Computed values

| Crystal | Symmetry | Functional | Remark | Enthalpy of formation [eV per atom] |
|---|---|---|---|---|
| HfPtAg2 | I4/mmm | SOGGA | - | -0.42 |
| Ti2RhPtGe2 | P-6m2 | PBEsol | - | -0.78 |
| Ge2Sc2S2Te3 | R3m | r2SCAN+rVV10 | - | -0.95 |
| TiRuAl₆ | P4/mmm, #123 | optB88-vdW | doubtful: it includes the strain energy of another functional's geometry | -0.34 |